First-principles data

NbN (space group No. 187), Ru diffusion by exchange with a vacancy, on Nb's site, paired with a vacancy of Nb by r2SCAN => Bader charge on Ru in the most stable configuration 0.56 e, m_Ru, lowest-energy state 0.0 μ_B, ΔV_rel (ground state) -3.6 Å3, shortest Ru–N interatomic distance in the most stable configuration 1.94 Å
ferroelectric orthorhombic ZrO2, Ag_{Zr} by DD-RSH-CAM (remark: less sure for a partly filled d or f shell) => (0/+) charge transition level above the VBM 1.34 eV, (0/+) charge transition level below the CBM 5.12 eV, (3−/2−) charge transition level above the VBM 3.10 eV, (3−/2−) charge transition level below the CBM 3.36 eV
low-density amorphous InGaZnO4 (5.53 g/cm³), O atom (bonded to 1 In, 1 Ga and 1 Zn; 3.86 Å from the defect) at interstitial H (charge -1; as H on metal; nearest metals Zn at 1.7 Å, In at 1.9 Å, Zn at 3.0 Å, Ga at 3.3 Å and Ga at 3.5 Å) by LAK on r²SCAN geometries (remark: such values missed their lab check; a learned potential made the glass; usually not the lowest form at this charge) => ¹⁷O QCC (C_Q) 4.71 MHz
RuAl (space group No. 221), Mn_{Ru} by PBEsol (remark: not checked against measurements) => relative formation energy of Mn (most stable site = 0) under extreme Ru-rich conditions, at which a native defect forms at no energy cost 1.57 eV, relative formation energy of Mn (most stable site = 0) under extreme Al-rich conditions, at which a native defect forms at no energy cost 0.00 eV, E_f − E_f,min for Mn sites at mid-range chemical potentials 0.43 eV